Simulation summary

Calculations on a film, in (110) orientation, of Al1 Rh2 Ta1 (≈10-Å-thick layer) with N12 yield a density of states within about 0.2 eV of the Fermi level of 0.684 states/eV per atom.
With DFT-r2SCAN, we obtain for the (110) surface of tetragonal GeP (5.0 Å thick layer) (remark: doubtful) a density of states within about 0.2 eV of the Fermi level of 0.451 states/eV per atom.
With BEEF-vdW, we obtain for Cu1 Sn4 (Ccce) (remark: doubtful: it includes the strain energy of another functional's geometry) a formation energy of 0.06 eV/atom.
Calculations on the (100) surface of P2 Pr1 Ru2 (I4/mmm) (8.1 Å thick layer) with DFT-PBEsol yield a work function of 4.01 eV.
Calculations on a neutral sulfur antisite on the molybdenum site (site 1 of 3) in Mo3 S5 Se3 V1 (P3m1) (36-atom supercell, referenced to the pure elements) with rVV10 yield a formation energy of 5.37 eV.
With r²SCAN-L, we obtain for Al1 Ba3 O1 (Pm-3m) a density of states within about 0.4 eV of the Fermi level of 0.826 states/eV per atom.
Calculations on AgSnCrSe3 (Cmcm) with DFT-PBEsol yield a bulk modulus of 44 GPa.
With DFT-r2SCAN, we obtain for Pd1 Pt2 Zn4 (I4/mmm) a lattice constant a of 6.162 Å and a lattice constant c of 5.692 Å.